Computed values

ordered Mg0.25Zn0.75Se0.75Te0.25 (space group Amm2) was studied in DFT-r2SCAN, where its lattice parameter a equals 4.134 Å, its lattice parameter b equals 8.279 Å and its unit cell dimension c equals 11.70 Å. Within DFT-r2SCAN, Ge substituting for Pb (site 5 of 6) in Pb6S2Se3Te (space group Pm) (1 in 12) is found to have a lattice parameter a of 7.611 Å, a lattice parameter b of 4.336 Å, a unit cell dimension c of 10.64 Å, an average distance from the impurity site to the 6 nearest atoms of 2.982 Å and a volumetric strain based on volume per atom of -0.205 %. Cu5Al2Si (space group I4/mmm) was studied in DFT-r2SCAN, where its lattice parameter a equals 3.776 Å, its unit cell dimension c equals 13.89 Å, its crystal density equals 6.707 g/cm^3, its nearest-neighbor distance averaged over all atoms equals 2.547 Å and its minimum nearest-neighbour distance equals 2.540 Å. Ti2Rh (space group I4/mmm) was studied in DFT-r2SCAN, where its lattice parameter a equals 3.050 Å, its unit cell dimension c equals 9.808 Å, its crystal density equals 7.232 g/cm^3, its nearest-neighbor distance averaged over all atoms equals 2.676 Å and its minimum nearest-neighbour distance equals 2.676 Å. Experiment gives it a = 3.078, c = 9.882 Å (MoSi2 type). Experiment gives Ti2Rh (phase not stated) a density of 6.76 g/cm³. ordered Ta0.75Nb0.25 (space group P4/mmm) was studied in DFT-r2SCAN, where its lattice parameter a equals 4.681 Å and its unit cell dimension c equals 3.300 Å. A Co dopant on a Ru site in RuAgF6 (space group P-31c) (1-in-6 replacement) was studied in DFT-r2SCAN, where its lattice parameter a equals 5.144 Å, its unit cell dimension c equals 9.891 Å, its average distance from the impurity site to the 6 nearest atoms equals 1.792 Å and its volumetric strain based on volume per atom equals -3.579 %. Sc3IrGa2Al3 (space group P-62m) was studied in DFT-r2SCAN, where its lattice parameter a equals 6.655 Å, its unit cell dimension c equals 4.121 Å, its crystal density equals 5.752 g/cm^3, its nearest-neighbor distance averaged over all atoms equals 2.660 Å and its minimum nearest-neighbour distance equals 2.592 Å. InMnTiS3 (space group Cmcm) was studied in DFT-r2SCAN (remark: not the ground state; doubtful), where its lattice parameter a equals 3.601 Å, its lattice parameter b equals 13.46 Å and its unit cell dimension c equals 9.836 Å. Within DFT-r2SCAN, NaNi2In2 (space group P-1) is found to have a lattice parameter a of 3.912 Å, a lattice parameter b of 4.870 Å, a unit cell dimension c of 5.655 Å, a crystal density of 6.211 g/cm^3, a nearest-neighbor distance averaged over all atoms of 2.563 Å and a mean interatomic distance between sodium and its 14 nearest neighbouring atoms of 3.303 Å. Within DFT-r2SCAN, Sc2BiS (space group R-3m) is found to have a lattice parameter a of 3.903 Å and a unit cell dimension c of 19.97 Å. A Sb dopant on a Se site (site 2 of 2) in Pb7S3Se2Te2 (space group P1) (1-in-4 replacement) was studied in DFT-PBEsol, where its lattice parameter a equals 4.305 Å, its lattice parameter b equals 9.710 Å, its unit cell dimension c equals 10.62 Å, its average distance from the impurity site to the 6 nearest atoms equals 3.068 Å and its volumetric strain based on volume per atom equals 0.400 %. Ta6RhPt5 (space group Immm) was studied in DFT-r2SCAN, where its lattice parameter a equals 3.971 Å, its lattice parameter b equals 8.138 Å and its unit cell dimension c equals 11.90 Å.